{"formula": "bare m-HfO2(001) surface", "case": "surface Hf atom (bonded to 4 O, and to F of the adsorbate; 0.6 Å below the adsorbate-free surface's top heavy atom) beside reacted MoF6 (split into F4Mo (on Hf and O) and 2 × F (on Hf)), θ = 0.95 nm⁻²", "xc": "r2SCAN ΔSCF on r2SCAN+rVV10 geometries", "remark": "its lab check passed, but had no case like this; the surface is metastable, as it has a lower form; its calibration, in a metal, may not carry over; other products may be lower; less sure for a transition metal in a compound", "core-level Hf 4f7/2 binding energy (from the vacuum level of the adsorbate-free surface, calibrated to one measured line) [eV]": 22.21}